Crystal & Space group & Functional & Volume [Å³ per atom] \\
\hline
rhombohedral K$_2$Pt(IO$_3$)$_6$ & #148 & r2SCAN & 15.4 \\
rhombohedral Ge$_3$As$_2$Te$_6$ & #166 & r2SCAN+rVV10 & 27.2 \\
tetragonal Mg$_{16}$Co$_{15}$InGe$_{16}$ & #121 & r2SCAN & 15.7 \\
orthorhombic LiCaAs & #62 & HSE06+D3 & 18.9 \\